First-principles data

HISS run on InGaZnO4 (P2/m), Se on O's site, with its cations ordered, on the O site with 1 Ga + 3 In neighbours at a mean 2.15 Å, net spin 0 μB at charge +6 and 1 μB at charge +5, in a metastable form at charge +6 (remark: it has rearranged away from the named sites; the same atoms are lower as another defect; one charge is never the lowest (negative U); an unsure charge correction) finished: ΔQ (+6/+5) = 8.74 amu^½ Å, largest atomic displacement between the +6 and +5 charge states = 0.90 Å
rev-vdW-DF2 run on SiI on the Si-terminated PtSi(011) surface (axes b < a < c) (remark: some starts fell apart, so it may be short-lived) finished: shortest Si_ads–Si_surf distance = 2.41 Å, nearest-neighbour Si_ads–Pt_surf distance = 2.43 Å, adsorbate Si–I bond length = 2.49 Å
r²SCAN+rVV10 run on clean AlN(10-10) with adsorbed SiCl4, non-dissociative adsorption, θ = 1.08 nm⁻² (remark: at best metastable, as a reacted form is lower in r2SCAN+rVV10) finished: deformation energy of the substrate = 0.03 eV, adsorbate strain energy (distortion/interaction analysis) = 0.05 eV, adsorbate-surface interaction energy E_int at the adsorbed geometry = -0.83 eV, nonlocal correlation contribution to the adsorption energy (dispersion) = -0.37 eV, adsorption-induced change in zero-point energy = 0.02 eV, maximum adsorbate vibrational wavenumber (harmonic approximation) = 643 cm⁻¹
rev-vdW-DF2 run on *CH3NHC → *CH2NHC + *H over Ir(111) (remark: this method missed its lab check) finished: activation energy (E_a) relative to the adsorbed reactant state = 0.96 eV